Computed values

r2SCAN gives an ordered alloy with copper at a site fraction x = 1/16 on the tungsten sublattice of W (Im-3m) (charge-neutral W15Cu cell with Pm-3m symmetry) (remark: good to about 1 Å³) a volume change per Cu atom (from the pure host) of -2.9 Å³.